formula  space group  system  method  remark  result
TiSi2  Cmcm  free-standing 1.47 nm diameter [100] nanowire, 42 atoms per repeat, as Ti14Si28  DFT-r2SCAN  magnetic here, unlike the bulk, perhaps spuriously; functionals differ widely on its moments; its moments gain little, and may vanish with more k-points  highest atom-resolved magnetic moment 0.39 μ_B; minimum local magnetic moment (negative if antiparallel to the largest) -0.03 μ_B; signed sum of atomic magnetic moments in the 42-atom cell 0.67 μ_B
NbAs  No. 109  freestanding 0.69 nm (100) film, thickness: 4 atomic layers, adsorbate: N (ordered, top side only), coverage: 2.4 atoms/nm²  RPBE on rescaled r²SCAN geometries  functionals differ widely on its moments  highest atom-resolved magnetic moment 0.09 μ_B; minimum local magnetic moment (negative if antiparallel to the largest) 0.00 μ_B; signed sum of atomic magnetic moments in the 17-atom cell 0.23 μ_B
NbP  I41md  free-standing 1.09 nm thick (112) film, 10 atomic layers, unlike faces with the top one Nb-terminated, with 3.4 H atoms/nm² adsorbed in an ordered layer on the top face  RPBE on rescaled r²SCAN geometries  functionals differ widely on its moments  highest atom-resolved magnetic moment 0.07 μ_B; minimum local magnetic moment (negative if antiparallel to the largest) 0.00 μ_B; signed sum of atomic magnetic moments in the 21-atom cell 0.10 μ_B
OsAl  No. 221  freestanding 0.45-nm-diameter nanowire oriented along the [110] direction, 5 atoms per unit cell, composition Al₃Os₂  DFT-r2SCAN  partly reconstructed from the ideal cut; magnetic here, unlike the bulk, perhaps spuriously  highest atom-resolved magnetic moment 0.32 μ_B; minimum local magnetic moment (negative if antiparallel to the largest) 0.02 μ_B; signed sum of atomic magnetic moments in the 5-atom cell 0.53 μ_B